Simulation summary

When Sr3PSb [Pmmn] is calculated with HSE06, the formation energy is -1.17 eV/atom.
When Nb3V4Sn2 [P-3m1] is calculated with PET-MAD-S 1.6 (machine-learned potential), the formation energy is -0.09 eV/atom.